First-principles data

interstitial H in a-InGaZnO4 cooled at a rate of 270 K ps⁻¹ (mean over O sites bonded to 1 In + 2 Ga + 1 Zn) was studied in r2SCAN (remark: a learned potential made the glass; not checked against measurements), where its energy relative to the mean O site, charge state +1 equals 0.32 eV.

Within transition-state theory on r2SCAN+rVV10, one N2 molecule in amorphous SiO2 of low density (at one cell's bottleneck, in a ring of 8 Si and 8 O atoms, centred 2.37 Å from the nearest atom of the undisturbed glass, closest contact N to O 2.64 Å) (remark: not checked against measurements; the glass is a bond-switching model; uncertain by an order of magnitude or more; a real film may be far more permeable) is found to have a decadic logarithm of the gas permeability coefficient in mol·m⁻¹·s⁻¹·Pa⁻¹ for that cell at infinite dilution and 25 °C of -24.0, a decadic logarithm of the gas permeability coefficient in mol·m⁻¹·s⁻¹·Pa⁻¹ for that cell at infinite dilution and 200 °C of -20.7, a decadic logarithm of the gas permeability coefficient in mol·m⁻¹·s⁻¹·Pa⁻¹ for that cell at infinite dilution and 400 °C of -18.9 and a decadic logarithm of the gas permeability coefficient in mol·m⁻¹·s⁻¹·Pa⁻¹ for that cell at infinite dilution and 900 °C of -17.0.